First-principles data

| Compound | Theory | Interface energy E_int [J m-2] |
|---|---|---|
| Re2P on top of diamond(001) | r2SCAN | 4.13 |
| Nb on AlGaAs2(110) | r2SCAN | 0.39 |
| PdBi2 on top of β-Ga2O3(001) | r2SCAN | 1.42 |
| Ti3Ir on top of Si(110) | r2SCAN | -0.28 |
| HfC on top of SiGe(001) | r2SCAN | 1.43 |
| YSe on top of ZnSe(001) | r2SCAN | -1.22 |
| TaPd2 on 4H-SiC(0001) | r2SCAN | 1.60 |
| MgIn on top of 6H-SiC(000-1) | r2SCAN | 1.39 |
| ScSi on top of Si(110), with interfacial P | r2SCAN | 0.68 |
| ScPd2Ga on top of N-terminated diamond(001) | r2SCAN | 3.03 |
| WSi2 on top of Si(001), with interfacial Be | r2SCAN | 1.70 |
| Ta3B4 on top of Si(001) | r2SCAN | 1.96 |
| ScCu2Ga on top of 6H-SiC(0001) | r2SCAN | 1.16 |
| VGe2 on top of SiGe(110) | r2SCAN | 0.95 |
| MoIr3 on AlAs(110) | r2SCAN | 1.39 |
| RhTe2 on 6H-SiC(000-1) | r2SCAN | 0.88 |
| HfNi2Ga on top of 3C-SiC(001) | r2SCAN | 1.08 |
| IrTe2 on AlGaAs2(001) | r2SCAN | 0.70 |
| HfB2 on top of GaN(10-10) | r2SCAN | 1.13 |
| LaIr5 on CdTe(001) | r2SCAN | -0.76 |
| VGe2 on top of AlN(000-1) | r2SCAN | 2.32 |
| Ti3Pt on top of InGaAs2(001) | r2SCAN | -0.06 |
| LaZn5 on 4H-SiC(0001) | r2SCAN | 1.72 |
| Er3Si5 on Si(001), with segregated W | r2SCAN | 1.04 |
| RuB2 on top of ZnO(000-1) | r2SCAN | 0.83 |
| NbIr3 on top of GaN(0001) | r2SCAN | 1.68 |
| Nb3Sb on top of Si(111) | r2SCAN | 0.50 |
| Hf5Si3 on top of Si(111), with interfacial Bi | r2SCAN | 1.40 |
| TiGa3 on top of Ge(110) | r2SCAN | 0.96 |
| WNi4 on AlP(001) | r2SCAN | 0.60 |
| BeCo on top of diamond(110) | r2SCAN | 3.66 |
| WNi4 on Si(110) | r2SCAN | -0.73 |